Task: estimate the r2SCAN+rVV10 result for rhombohedral MgSc2HfSe6 (R3) (spin-paired calculation).
Answer: density ρ 5.29 g cm⁻³ and cohesive energy (E_coh) 5.05 eV atom⁻¹

Q: What does r2SCAN+rVV10 give for tetragonal Sn2GeO4 (I4/mcm)?
A: The density ρ is 5.92 g cm⁻³, the signed distance to the hull of all other phases (positive above) is 304 meV atom⁻¹ and the cohesive energy (E_coh) is 4.57 eV atom⁻¹.

Task: estimate the r2SCAN+U result for monoclinic GaAlZrO5 (P21/c) (spin-paired calculation).
Answer: density ρ 5.51 g cm⁻³

Task: estimate the MS2 result for rhombohedral ZrPt3 (R-3m).
Answer: density ρ 17.60 g cm⁻³ and DOS(EF) 0.13 per eV per atom

Task: estimate the r2SCAN result for CoPdSn (P4/nmm) (no spin).
Answer: density ρ 9.90 g cm⁻³, cohesive energy (E_coh) 4.00 eV atom⁻¹ and DOS(EF) 1.093 per eV per atom

Q: What does r2SCAN give for rhombohedral Sc3MgFeCo (R3m)?
A: The density ρ is 4.03 g cm⁻³, the signed distance to the hull of all other phases (positive above) is 219 meV atom⁻¹, the cohesive energy (E_coh) is 3.84 eV atom⁻¹ and the DOS(EF) is 0.63 per eV per atom.

Q: What does r2SCAN give for orthorhombic SrBr2 (Pnma)?
A: The density ρ is 3.90 g cm⁻³, the signed distance to the hull of all other phases (positive above) is -829 meV atom⁻¹ and the cohesive energy (E_coh) is 3.91 eV atom⁻¹.
In the lab, SrBr2 (P4/n) shows a cohesive energy of 263.6 kcal/mol, or 3.81 eV per atom. In the lab, SrBr2 (tetragonal, P4/n) shows a density of 4.216 g/cm³ (298 K).

Q: What does r2SCAN+U give for K2V3O8 (P4bm)?
A: The density ρ is 2.87 g cm⁻³ and the signed distance to the hull of all other phases (positive above) is -16 meV atom⁻¹.